First-principles data

compound  space group  system  functional  remark  total energy with respect to the R3m structure (form 1) [meV per atom]
15R-ZnS  R3m  started as R3m (form 2)  TPSS  doubtful: it includes the strain energy of another functional's geometry  0.030